Computed values

Formula; Space group; Functional; Mean density of states in a window of roughly ±0.4 eV centred on EF [states/eV per atom]
PdAu₂; Fmmm; MVS; 0.359